DFT results

Compound; Symmetry; System; Functional; Remark; Result
diamond-cubic Ge; Fd-3m; interstitial Na, charge +1, no free-carrier scattering, 1e20 defects/cm³; HSE06 (partly with r²SCAN force constants) + T-matrix and Boltzmann transport; the same calculation in r2SCAN missed its lab check on dopants that give free carriers; "phonon thermal conductivity degradation (T = 300 K) 22 %; excess thermal resistivity at 300 K 4.3 m K/kW"
the reaction CH3C(C)CHCCH3* → CH3C(C)CHCCH2* + H* on Ru(0001); -; -; r²SCAN+rVV10//rev-vdW-DF2; the same calculation in rev-vdW-DF2 missed its lab check; E_TS − E_IS, with the adsorbed reactant as initial state 0.37 eV
the gas-phase dissociative ionization e⁻ + Hf(CF3)(OMe)3 → Hf(OMe)3⁺ + CF3 + 2 e⁻; -; -; PBE0-D3(BJ)//ωB97X-D3(BJ); not checked against measurements; thermodynamic threshold energy at 0 K 9.31 eV
Pt(111) with adsorbed cyclo-CH₂CH₂CH₂CH₂CH₂CH₂CHCH; -; -; detailed balance with unit sticking on rev-vdW-DF2; this method missed its lab check on binding energies; "log10 of the rate constant for desorption in s⁻¹ at 200 °C -0.3; log10 of the rate constant for desorption in s⁻¹ at 300 °C 2.9; log10 of the rate constant for desorption in s⁻¹ at 400 °C 5.1"